Computed values

Compound & Symmetry & System & Theory & Remark & Result \\
\hline
the reaction H2* → 2 H* on Si-terminated Mo3Si(110) precovered with 8.9 Cl per nm² & - & 1.35 nm² cell & harmonic transition-state theory on RPBE//rev-vdW-DF2 & the saddle has no imaginary mode on a rigid slab; the saddle is mainly another motion than the bond's breaking & log10(k1/s⁻¹), forward step, T = 200 °C 1.7; log10(k1/s⁻¹), forward step, T = 300 °C 3.0; log10(k1/s⁻¹), forward step, T = 400 °C 3.8; 300 °C reverse rate constant per site at unit coverages, log10(k/s⁻¹) 4.3; log10(sr) at 300 °C, with sr the reactive sticking coefficient without blocking by the layer -9.0 \\
wurtzite aluminum nitride & P6_3mc & vacancy–Ge defect pair (v_{Al}–Ge_{Al}), charge +1, spin 3/2, about Cs symmetry, nucleus: N with 1 Ge at 1.81 Å and 2 Al at 1.85 Å, 3.41 Å from the atom with the most spin & r2SCAN on HSE06 geometries & in a test radical the isotropic part was over 25% off the all-electron value & isotropic hyperfine parameter A_iso of ¹⁴N 8.56 MHz; dipolar hyperfine coupling T of ¹⁴N (A∥ = A_iso + 2T) 3.38 MHz \\
Co diffusion along the Σ13 (320)[001] symmetric tilt grain boundary in fcc Cu & - & - & RPBE & the same calculation in r2SCAN missed its lab check & excess energy of Co on a substitutional site over the most favorable Co configuration there 0.00 eV; energy difference between the substitutional Co–vacancy pair on Cu sites and the most stable state of Co there 0.17 eV; relative energy of the Co interstitial or interstitialcy, referenced to the most stable Co state there 0.23 eV \\
diamond-cubic Ge & Fd-3m & P on Ge's site next to a vacancy of Ge, at the measured lattice, charge 0, spin 1/2, about Cs symmetry, nucleus: Ge with 4 Ge at 2.44 to 2.49 Å, 5.86 Å from the atom with the most spin, mean of 2 alike & HSE06 & probably depends on the cell's size; sensitive to the k-mesh; rough, as it's sensitive to the k-mesh; the isotropic part lacks core polarization & isotropic component of the germanium-73 hyperfine tensor -10.2 MHz; b(⁷³Ge) (hyperfine tensor with A∥ = a + 2b) -2.24 MHz \\
H interstitial in 1:1:1 (In:Sn:Zn) amorphous In-Sn-Zn oxide & - & 150-atom supercell, sample 4, EF at the CBM, referenced to ½H2 & DD-PBE0 & a learned potential made the glass; the activation energy is too high, to judge by measurements on In-Ga-Zn oxides & E_form,min + E_mig (long-range), charge +1 0.14 eV \\
bixbyite In2O3 & Ia-3 & Be on In's site, charge +1, spin 1, on the In site with 6 O at a mean 2.19 Å, about C1 symmetry, nucleus: In with 6 O at 2.12 to 2.27 Å, 2.23 Å from the atom with the most spin & PBEsol on HSE06 geometries & a lower, rearranged state exists & NQCC of ¹¹⁵In 102 MHz; Voronoi atomic spin population ρ -0.005 electrons \\
hydroxyl-covered monoclinic HfO2(-111) with OH densities of 2.3 nm⁻² (terminal) and 2.3 nm⁻² (bridging) & - & intact adsorbed TiI4, surface concentration Γ = 0.76 nm⁻² & r2SCAN on r2SCAN+rVV10 geometries & a bond of the surface opens & ΔE_vac relative to the adsorbate-free surface 0.42 eV \\
α-SiO2(0001) (quartz) with 9.7 geminal Si–OH groups per nm² & - & C atom (in C2H6Al; bonded to 3 H and Al; one of 2 alike) of the adsorbed product of the step O-H* + AlMe3 → O-AlMe2* + CH4, surface concentration Γ = 0.70 nm⁻² & r2SCAN ΔSCF on r2SCAN+rVV10 geometries & its lab check passed, but had no case like this; the product may have lower forms & C 1s BE (vs. E_vac of the adsorbate-free surface, one-point calibration to experiment) 288.60 eV \\
In-Ga-Zn oxide (amorphous, 2:1:2 metal atomic ratio) & - & O atom (bonded to 1 In and 3 Zn; 3.85 Å from the defect) at interstitial H (charge +1; as a hydroxyl; nearest metals Zn at 2.3 Å, Ga at 2.5 Å, Zn at 2.5 Å, In at 2.7 Å and Ga at 2.9 Å) & r2SCAN & not checked against measurements; a learned potential made the glass; without the cell's charged background, about 0.2 eV higher per unit of positive charge; with the core hole its sign may differ & initial-state O 1s core-level binding energy shift relative to the O average in the defect-free film 0.14 eV; initial-state O 1s core-level shift (CLS) from the same atom's binding energy in the pristine structure 0.33 eV \\
Ir(100) with adsorbed C6H6 & - & - & r2SCAN+rVV10//rev-vdW-DF2 & the same calculation in rev-vdW-DF2 missed its lab check on binding energies & Gibbs adsorption energy within the harmonic approximation at 200 °C and 10 Pa -2.29 eV; Gibbs adsorption energy within the harmonic approximation at 300 °C and 10 Pa -2.03 eV; Gibbs adsorption energy within the harmonic approximation at 400 °C and 10 Pa -1.76 eV \\
germanium vacancy close to the Ge(001)/GeO2 interface & - & site with 4 bonded Ge neighbours, 5.1 Å into Ge from interface 1 & HSE06 & one site in one model & total spin magnetic moment (q = 0) 0.00 Bohr magnetons; minimum Ge–Ge distance across the vacancy (q = 0) 2.99 angstrom \\
reaction of HF2⁻(aq) with the low-k SiOCH model cluster Si(OH)3-CH3 that cleaves the Si–C bond & - & 4 extra explicit H2O, [etchant] = 1 M, associative pathway & r2SCAN-D4/SMD//B3LYP-D4 & this method missed its lab check & G_rel of the reactant complex (RC) at 25 °C, with the infinitely separated reactants set to zero 2.7 kJ mol⁻¹; Gibbs free energy change at 25 °C from the separated reactants to transition state 1 (Si-F bond-forming step) 61.3 kJ mol⁻¹; ΔG of the adduct intermediate with respect to the separate reactants at 25 °C 44.0 kJ mol⁻¹; ΔG(isolated reactants → transition state 2) for Si–C cleavage accompanied by H transfer at 25 °C 138.7 kJ mol⁻¹; relative Gibbs energy of the post-reaction complex (25 °C, separated reactants as zero) -104.8 kJ mol⁻¹ \\
amorphous ternary oxide containing indium and gallium in a mole ratio of 2 to 1 & - & O atom (bonded to 4 In; 2.93 Å from the defect) at an O vacancy (charge +2; the missing O was bonded to 2 In and 1 Ga; nearest metals Ga at 2.0 Å, In at 2.2 Å, In at 2.6 Å, In at 3.0 Å and Ga at 3.4 Å) & r2SCAN & not checked against measurements; a learned potential made the glass; without the cell's charged background, about 0.2 eV higher per unit of positive charge; with the core hole its sign may differ & initial-state O 1s core-level binding energy shift relative to the O average in the defect-free film 0.29 eV; initial-state O 1s core-level shift (CLS) from the same atom's binding energy in the pristine structure -0.07 eV \\
Ge(001)-(2×1)-H surface & - & neutral Al atom on Ge's site, in-plane supercell area 1.28 nm² & r2SCAN+rVV10 & this method missed its lab check & E(layer 6) − E(layer 9) 0.02 eV; E_seg(L9→L1), that site's H going to ½ H2(g), negative if favourable 0.31 eV \\
ZrB2 & P6/mmm & interstitial Ti & PBEsol on r2SCAN geometries & not checked against measurements; may not be converged with the cell's size & solution energy of Ti relative to bulk Ti 11.02 eV \\
Si–N bond cleavage by HF together with H3O⁺ in the silicon nitride cluster model Si(NH2)3-NHSiF3 in aqueous solution & - & associative route in 1 M pre-associated etchant with 3 extra explicit solvent waters & LC-ωPBE-D3(BJ)/SMD//B3LYP-D4 & this method missed its lab check & G_rel of the reactant complex (RC) at 25 °C, with the infinitely separated reactants set to zero -33.6 kJ mol⁻¹; relative free energy ΔG of the adduct IM1 at 25 °C (separated reactants taken as zero) -63.2 kJ mol⁻¹; G_rel of intermediate 2 (adduct, 25 °C, reference: reactants at infinite separation) -108.0 kJ mol⁻¹; ΔG(TS3, Si–O formation) vs. separated reactants at 25 °C -83.1 kJ mol⁻¹; Gibbs free energy change for forming the third intermediate (adduct) from the isolated reactants at 25 °C -99.6 kJ mol⁻¹; ΔG‡ of TS4 measured from the separated reactants at 25 °C (step with 4 H transfers) -93.1 kJ mol⁻¹ \\
bare monoclinic-phase ZrO2 (-111) substrate & - & surface Zr atom (bonded to 6 O, and to Cl of the adsorbate; 1.4 Å below the adsorbate-free surface's top heavy atom) beside intact adsorbed Cl2, surface concentration Γ = 0.75 nm⁻² & HSE06 ΔSCF on r2SCAN+rVV10 geometries & its lab check passed, but had no case like this; at best metastable, as a reacted form is lower; less sure for a transition metal in a compound & EB(Zr 3d5/2) − EB(substrate Zr 3d5/2) 0.02 eV \\
vacancy-compensated Tm-doped Pca2₁ HfO2, Tm on 6.25% of cation sites and vacancies on 1.56% of O sites & - & zero stress, single Hf30Tm2O63 SQS, homogeneous polarization switching via the tetragonal phase & HSE06 on r2SCAN+rVV10 geometries & the tetragonal structure is distorted; 4f levels left out & calculated Eg (at the transition state) 5.55 eV \\
zinc-blende InP & F-43m & interstitial P, net spin 0 μB at charge +3 and 1 μB at charge +2 & r2SCAN & one charge is never the lowest (negative U); one vibration describes it poorly; such values missed their lab check & Huang–Rhys S of the final charge state +3 after a vertical transition at the geometry of charge state +2 26; effective mode energy in charge state +3, one-dimensional +3/+2 configuration coordinate 20 meV; Huang–Rhys S of the final charge state +2 after a vertical transition at the geometry of charge state +3 41; effective mode energy in charge state +2, one-dimensional +3/+2 configuration coordinate 16 meV; photoluminescence linewidth at 0 K for recombination of a conduction-band electron with the defect in charge state +3 0.18 eV \\
product complex of the gas-phase ligand exchange Cu(acac)2 + Al(CH3)3 → Cu(acac)(CH3) + Al(acac)(CH3)2 & - & doublet; acac: acetylacetonate & PBE0-D3(BJ)//ωB97X-D3(BJ) & not checked against measurements & enthalpy relative to the separated reactants at 298 K -135.2 kJ mol⁻¹ \\
bare Re(0001) substrate & - & ordered monolayer of the carboxylic acid C13H26O2 (R-COOH → RCOO* + ½ H2, R = dodecyl), surface density 4.36 molecules per nm², 2 in each cell & r2SCAN+rVV10 on rev-vdW-DF2 geometries & this kind of calculation missed its lab check; such changes were mostly too negative & work function shift ΔΦ on coating -1.83 eV \\
Ir/Hf(0001) (single adatom, B step, triangular microfacet) & - & - & PBEsol & the adatom is metastable, as it's lower once it enters or rearranges the surface & distance to the closest Hf atom at the foot of the step 2.47 angstrom; Hirshfeld spin moment, absolute value, at the step's foot 0.00 Bohr magnetons \\
hydroxylated α-Al2O3(0001) surface with 15.3 bridging OH groups per nm² & - & surface O atom (bonded to 2 Al, and to Al of the adsorbate; accepting an H bond from O; level with the adsorbate-free surface's top heavy atom) beside the adsorbed product of the step O-AlMe2* → O-Al(CH2)* + CH4 (earlier: AlMe3 monomer binds at O-H and loses Me as CH4), surface concentration Γ = 0.73 nm⁻² & r2SCAN on r2SCAN+rVV10 geometries & the product may have lower forms & Q_Bader of O (ground state) -1.66 e; Bader atomic charge q(O) in the core-hole final state, hole charge counted -0.95 e \\
a-Si3N4 surface model with 4.3 NH2 sites and 4.3 NH sites per nm² & - & etch step (*N)SiF3 + HF(g) + HF(g) → *NH + HF(g) + SiF4(g) (HF breaking the last Si-N back bond, with a second HF as the proton's relay; once the site has reacted with 2 HF; the site also has a dative bond to *NH2), Si site, nearest neighbors before the step: F 1.61 Å, F 1.61 Å, F 1.63 Å, N 1.73 Å, N 2.15 Å, bond broken: 1.73 Å, cell area: 1.16 nm² & HSE06-D3(BJ)//r2SCAN+rVV10 & not checked against measurements; its edge-sharing tetrahedra may be unusually reactive; one patch of a glass that a learned potential made; one site of one small amorphous model; the surface is metastable, as it has a lower form & ΣE(isolated products) − ΣE(isolated reactants) -0.34 eV \\